DFT results

According to r²SCAN0, Ba3Mg2ZnB3O9F3 (R3) (remark: doubtful: it includes the strain energy of another functional's geometry) has an energy of mixing from BaZnBO3F and BaMgBO3F in the P-6 structure of -1.786 meV/atom.